Calculated properties

[DFT (PBEsol)] Y2RuH6 [Fm-3m]: formation energy = -0.60 eV per atom
[r2SCAN+rVV10] Cs2TeSeS [Pnma]: formation energy = -1.02 eV per atom
[DFT (PBEsol)] BaHgO2 [P21212]: formation energy = -1.62 eV per atom
[r2SCAN+rVV10] Sr4SbBr5 [Immm]: formation energy = -2.12 eV per atom
[r2SCAN meta-GGA] CsNa2As [Fm-3m]: formation energy = -0.41 eV per atom
[DFT (PBEsol)] LaPt2CdIn [I-4m2]: formation energy = -0.72 eV per atom
[r2SCAN+rVV10] antifluorite Mg2Ge: formation energy = -0.35 eV per atom [measured: formation enthalpy = -27.53 kcal/mol, or -0.3979 eV/atom (298 K)]
[r2SCAN meta-GGA] CsSbF6 [R-3]: formation energy = -2.80 eV per atom
[DFT (PBE)] LiGa3 [I4/mmm]: formation energy = -0.18 eV per atom
[DFT (PBEsol)] LiCu3S [P4/nmm]: formation energy = -0.36 eV per atom
[r2SCAN meta-GGA] MgP4 [P2_1/c]: formation energy = -0.40 eV per atom
[r2SCAN meta-GGA] yavapaiite-type BaSn(PO4)2: formation energy = -2.59 eV per atom